DFT results

1. NaCl-type LaS, ε_biax = -2.4% in the (001) plane, all other strains zero: DFT (PBEsol) intrinsic resistivity at 300 K 12 μΩ cm [observed: unstrained LaS (cubic, Fm-3m): resistivity 25 μΩ cm]